[r2SCAN meta-GGA] Rh2O3(III)-type In₂O₃, for T = 600 K: lattice thermal conductivity κL = 4.7 W/(m K), lattice thermal conductivity without isotope scattering = 4.7 W/(m K), lattice thermal conductivity at a crystallite size of 100 nm = 3.4 W/(m K), lattice thermal diffusivity (D_lat) = 1.5 mm²/s, CV = 3.11 MJ/(m³ K), specific-heat-weighted anharmonic phonon linewidth in percent of frequency = 4.3
[r2SCAN meta-GGA] BiAu₃O₆ (C2/m), for T = 300 K: phonon thermal conductivity in the a direction inside one 100 nm grain = 2.5 W/(m K), phonon thermal conductivity in the b direction inside one 100 nm grain = 4.0 W/(m K), intragrain lattice thermal conductivity along c for a grain size of 100 nm = 1.8 W/(m K)
[r2SCAN meta-GGA] YNb3(PO4)6 (R3) (remark: without LO-TO splitting): maximum zone-center phonon frequency (no LO-TO splitting) = 1281 cm⁻¹
[r2SCAN+U and HSE06] V(PO4)F (P-1): max. polar LO freq. = 1241 cm⁻¹
[r2SCAN+U] Mn2(HPO3)F2 (Pnma): Mn a-axis RMS displacement at 298 K = 0.086 angstrom, rms displacement of Mn along the b axis at 298 K = 0.091 angstrom, 298 K rms displacement ⟨u_c²⟩^(1/2) of manganese atoms = 0.092 angstrom, H a-axis RMS displacement at 298 K = 0.171 angstrom, rms displacement of H along the b axis at 298 K = 0.169 angstrom, 298 K rms displacement ⟨u_c²⟩^(1/2) of hydrogen atoms = 0.136 angstrom
[r2SCAN meta-GGA] D022 NbNi₃, for T = 300 K (remark: metallic, and in good metals electrons carry most of the heat; the lattice part leaves out scattering by electrons, so may be too high): electronic thermal conductivity from the Wiedemann–Franz law at 300 K = 66 W/(m K), lattice thermal conductivity κL = 22 W/(m K), lattice thermal conductivity without isotope scattering = 25 W/(m K), lattice thermal conductivity at a crystallite size of 100 nm = 16 W/(m K), lattice thermal diffusivity (D_lat) = 6.8 mm²/s, CV = 3.19 MJ/(m³ K), specific-heat-weighted anharmonic phonon linewidth in percent of frequency = 0.50
[r2SCAN+SOC] InSiS₃ (P3̄1m), conduction electrons: largest ratio of power factor to scattering time at 300 K with a thermopower of at least 100 μV/K in magnitude = 1.9 ×10¹⁰ W/(m K² s), largest ratio of power factor to scattering time at 600 K with a thermopower of at least 100 μV/K in magnitude = 24 ×10¹⁰ W/(m K² s)
[r2SCAN meta-GGA] BaNd₂MnS₅ (I4/mcm), for T = 300 K: phonon thermal conductivity in the a direction inside one 100 nm grain = 1.1 W/(m K), phonon thermal conductivity in the b direction inside one 100 nm grain = 1.1 W/(m K), intragrain lattice thermal conductivity along c for a grain size of 100 nm = 0.95 W/(m K)